Calculated properties

crystal & system & theory & remark & lower bound on log10 of the ratio of uptake rates, Cu(111) to SiO$_2$, at 150 °C & lower bound on log10 of the ratio of uptake rates, Cu(111) to SiO$_2$, at 250 °C & lower bound on log10 of the ratio of uptake rates, Cu(111) to SiO$_2$, at 350 °C & upper limit of the common logarithm of the uptake rate on Cu(111) divided by that on SiO$_2$, 150 °C & upper limit of the common logarithm of the uptake rate on Cu(111) divided by that on SiO$_2$, 250 °C & upper limit of the common logarithm of the uptake rate on Cu(111) divided by that on SiO$_2$, 350 °C \\
\hline
bare Cu(111) vs. a-SiO$_2$ (4.1 OH/nm²) & initial uptake of methoxo(methyl)bis(methylcyclopentadienyl)hafnium after the inhibitor bis(dimethylamino)dimethylsilane (100 Pa; a full layer wherever it stays), at 10 Pa precursor & transition-state theory on optB88-vdW//r²SCAN+rVV10 (no better than guessing on published processes) & r2SCAN+rVV10 missed its lab check on sticking probabilities; first steps on ideal surfaces, not a film's selectivity; one patch of a glass that a learned potential made; the limits are for a further step that takes 1 s or no time; the reference surface relaxed to a lower form; the slab has a lower form; this approach missed its lab check on selectivity; uptake on Cu(111) may be too high; uptake on SiO2 may be too high & -0.2 & -0.4 & -0.5 & 8.0 & 6.2 & 5.0 \\